With r2SCAN meta-GGA, we obtain for S replacing O adjacent to a vacancy on the Si sublattice in alpha-quartz SiO2 [P3221] (charge 0, atom: S with 2 O at 1.62 Å and 1 Si at 2.47 Å, part of the defect) a Bader charge of S (ground state) of 1.21 e.
Calculations on an S atom (in SH; bonded to H, and to Si of the surface) of reacted H2S (split into SH (on Si) and H (on Si)) on clean NiSi(010) (Pnma setting, b the shortest axis) (coverage 0.89 per nm²) with r2SCAN on r2SCAN+rVV10 geometries (remark: the thin slab distorts; the surface is metastable, as it has a lower form; other products may be lower) yield a Bader charge of S (ground state) of -0.61 e, a Bader charge of S (with the core hole, counting its charge) of -0.43 e and an adsorbate's gain of Bader electrons with the core hole (which overstates the charge transfer) of 0.44.
With r2SCAN meta-GGA, we obtain for S on C's site in 4H-SiC [P63mc] (4H polytype, charge 0, on the C site with 4 Si at 1.88 to 1.90 Å, atom: S with 4 Si at 2.16 to 2.49 Å, part of the defect) a Bader charge of S (ground state) of -1.54 e.
With r2SCAN on r2SCAN+rVV10 geometries, we obtain for an S atom (in C4H4S; bonded to C, and to 2 Co of the surface) of reacted thiophene (rearranged) on adsorbate-free Co(0001) (coverage 1.19 per nm²) (remark: other products may be lower) a Bader charge of S (ground state) of -0.21 e, a Bader charge of S (with the core hole, counting its charge) of -0.28 e and an adsorbate's gain of Bader electrons with the core hole (which overstates the charge transfer) of 0.89.
Calculations on O replacing S in molybdenite (MoS2) [P63/mmc] (2H polytype, at the measured lattice, charge 0) with r2SCAN meta-GGA yield a Bader charge of S (mean over 5 atoms 4.1 Å from the defect's centre) of -0.63 e.
Calculations on an S atom (bonded to H and C, and to Hf of the surface) of intact adsorbed EtSH on amorphous HfO2 with 6.7 OH groups/nm² (coverage 0.84 per nm²) with r2SCAN on r2SCAN+rVV10 geometries (remark: one small patch, and a learned potential made the glass) yield a Bader charge of S (ground state) of -0.09 e, a Bader charge of S (with the core hole, counting its charge) of -0.09 e and an adsorbate's gain of Bader electrons with the core hole (which overstates the charge transfer) of 0.18.
With r2SCAN on r2SCAN+rVV10 geometries, we obtain for an S atom (bonded to 3 Ru of the surface) of reacted COS (split into CO (on Ru) and S (on Ru)) on adsorbate-free Ru(0001) (coverage 0.99 per nm²) (remark: other products may be lower) a Bader charge of S (ground state) of -0.46 e, a Bader charge of S (with the core hole, counting its charge) of -0.44 e and an adsorbate's gain of Bader electrons with the core hole (which overstates the charge transfer) of 0.99.
With r2SCAN meta-GGA, we obtain for S replacing O adjacent to an interstitial H atom in wurtzite ZnO (charge +1, atom: S with 4 Zn at 2.22 to 2.31 Å, part of the defect) a Bader charge of S (ground state) of -0.98 e.
With r2SCAN on r2SCAN+rVV10 geometries, we obtain for an S atom (in F4S, which has no bond to the surface; bonded to 4 F) of reacted SF6 (split into F4S (with no bond to the surface) and 2 × F (on Si)) on H:Si0.5Ge0.5(100)-(2×1) with both atoms of every dimer singly H-terminated (coverage 0.82 per nm²) (remark: one random arrangement of the alloy; other products may be lower; less sure, as electrons probably drifted into a level that the hole pulls down; a charge-transfer final state, so the main line may lie higher) a Bader charge of S (with the core hole, counting its charge) of 1.99 e and an adsorbate's gain of Bader electrons with the core hole (which overstates the charge transfer) of 0.68.
Calculations on an S atom (bonded to 2 C, and to Co of the surface) of intact adsorbed thiophene on adsorbate-free CoSi2(111) cut to expose an intact Si-Co-Si sandwich layer (coverage 0.91 per nm²) with r2SCAN on r2SCAN+rVV10 geometries yield a Bader charge of S (ground state) of 0.01 e, a Bader charge of S (with the core hole, counting its charge) of -0.09 e and an adsorbate's gain of Bader electrons with the core hole (which overstates the charge transfer) of 0.69.
With r2SCAN on r2SCAN+rVV10 geometries, we obtain for an S atom (bonded to 2 H, and to 2 Ru of the surface) of intact adsorbed H2S on bare RuAl(110) (coverage 1.00 per nm²) (remark: at best metastable, as a reacted form is lower) a Bader charge of S (ground state) of -0.04 e, a Bader charge of S (with the core hole, counting its charge) of -0.32 e and an adsorbate's gain of Bader electrons with the core hole (which overstates the charge transfer) of 0.84.
Calculations on an S atom (in CH3OS; bonded to O and C, and to 2 Mo of the surface) of reacted MeSO3H (split into CH3OS (on Mo), O (on Mo) and OH (on Mo)) on bare Mo(110) (coverage 0.89 per nm²) with r2SCAN on r2SCAN+rVV10 geometries (remark: other products may be lower) yield a Bader charge of S (ground state) of 0.38 e, a Bader charge of S (with the core hole, counting its charge) of 0.06 e and an adsorbate's gain of Bader electrons with the core hole (which overstates the charge transfer) of 0.87.
Calculations on an S atom (bonded to H and C, and to Si of the surface) of intact adsorbed MeSH on pristine p(2×2)-reconstructed Si(100) with buckled dimers (coverage 0.85 per nm²) with r2SCAN on r2SCAN+rVV10 geometries (remark: at best metastable, as a reacted form is lower) yield a Bader charge of S (ground state) of -0.17 e, a Bader charge of S (with the core hole, counting its charge) of -0.21 e and an adsorbate's gain of Bader electrons with the core hole (which overstates the charge transfer) of 0.47.
With r2SCAN meta-GGA, we obtain for S replacing O in ordered Hf0.5Zr0.5O2 [Pc] (polar orthorhombic phase, Hf and Zr in alternate (001) planes, charge +2, on the O site with 2 Hf at 2.04 to 2.13 Å and 1 Zr at 2.17 Å, atom: S with 1 O at 1.70 Å, 2 Hf at 2.40 to 2.45 Å and 2 Zr at 2.55 to 3.07 Å, part of the defect) a Bader charge of S (ground state) of -0.09 e.
Calculations on an S atom (bonded to H and C, and to Ta of the surface) of intact adsorbed EtSH on bare cubic TaN(100), distorted (coverage 0.65 per nm²) with r2SCAN on r2SCAN+rVV10 geometries (remark: the thin slab distorts; the surface is metastable, as it has a lower form) yield a Bader charge of S (ground state) of -0.07 e, a Bader charge of S (with the core hole, counting its charge) of -0.23 e and an adsorbate's gain of Bader electrons with the core hole (which overstates the charge transfer) of 0.86.
With r2SCAN meta-GGA, we obtain for an interstitial H atom adjacent to an interstitial H atom in 2H-WS2 [P63/mmc] (2H polytype, at the measured lattice, charge 0) a Bader charge of S (mean over 6 atoms 2.4 Å from the defect's centre) of -0.68 e, a Bader charge of W (mean over 6 atoms 3.6 Å from the defect's centre) of 1.36 e, a Bader charge of S (mean over 2 atoms 3.9 Å from the defect's centre) of -0.68 e and a Bader charge of W (mean over 6 atoms 4.8 Å from the defect's centre) of 1.36 e.
Calculations on interstitial S diffusion in RuSi [Pm-3m] (at the highest saddle for diffusion in three dimensions, S next to 3 Si and 2 Ru) with r2SCAN meta-GGA yield a Bader charge of S of -1.41 e and a Bader volume of S of 13.7 Å³.
Calculations on an S atom (bonded to 2 H, and to Ir of the surface) of intact adsorbed H2S on adsorbate-free Ir(111) (coverage 0.98 per nm²) with r2SCAN on r2SCAN+rVV10 geometries (remark: at best metastable, as a reacted form is lower) yield a Bader charge of S (ground state) of 0.15 e, a Bader charge of S (with the core hole, counting its charge) of -0.10 e and an adsorbate's gain of Bader electrons with the core hole (which overstates the charge transfer) of 0.69.
With r2SCAN meta-GGA, we obtain for an interstitial S atom in NiAl [Pm-3m] (most stable site, S next to 4 Ni and 2 Al) a Bader charge of S of -1.46 e and a Bader volume of S of 15.9 Å³.
Calculations on S substituting for N at the I2 intrinsic stacking fault on (0001) in InN [P63mc] (charge +1) with r2SCAN meta-GGA yield a Bader charge of S (on the site nearest the fault plane) of -1.04 e, a distance from S to its nearest atom (on the site nearest the fault plane) of 2.492 Å, a Bader charge of S (far from the fault) of -1.06 e and a distance from S to its nearest atom (far from the fault) of 2.492 Å.
Calculations on S solute atom at an Sb lattice site, coherent TB on (111), in GaSb [F-43m] (a rotation twin, charge +1) with r2SCAN meta-GGA yield a Bader charge of S (on the site nearest the fault plane) of -0.94 e, a distance from S to its nearest atom (on the site nearest the fault plane) of 2.546 Å, a Bader charge of S (far from the fault) of -0.94 e and a distance from S to its nearest atom (far from the fault) of 2.546 Å.
With r2SCAN meta-GGA, we obtain for an interstitial S atom in Rh [Fm-3m] (most stable site, S next to 6 Rh) a Bader charge of S of -0.21 e and a Bader volume of S of 10.0 Å³.
Calculations on S substituting for N at an IDB*-type inversion domain boundary on (10-10) in AlN [P63mc] (charge +1) with r2SCAN meta-GGA yield a Bader charge of S (on the site nearest the fault plane) of -1.74 e, a distance from S to its nearest atom (on the site nearest the fault plane) of 2.18 Å, a Bader charge of S (far from the fault) of -1.75 e and a distance from S to its nearest atom (far from the fault) of 2.202 Å.
With r2SCAN on r2SCAN+rVV10 geometries, we obtain for an S atom (in F3S; bonded to 3 F, and to Si of the surface) of reacted SF6 (split into F3S (on Si) and 3 × F (on Ti)) on bare C54-TiSi2(001) (coverage 0.64 per nm²) (remark: the thin slab distorts; the surface is metastable, as it has a lower form; other products may be lower) a Bader charge of S (ground state) of 1.79 e, a Bader charge of S (with the core hole, counting its charge) of 1.23 e and an adsorbate's gain of Bader electrons with the core hole (which overstates the charge transfer) of 1.04.